{"compound": "monoclinic Cu2CoIrS4", "space_group": "Pm, No. 6", "method": "MS2", "remark": "doubtful: it includes the strain energy of another functional's geometry", "ΔH_mix relative to CuIrS2 (P21/m) and CuCoS2 (P21/m) [meV per atom]": 5.578}